1. Ag2TeO3 (P21/c): r2SCAN meta-GGA density 7.09 g cm⁻³, energy relative to the most stable decomposition products 32 meV per atom, energy of cohesion 3.39 eV per atom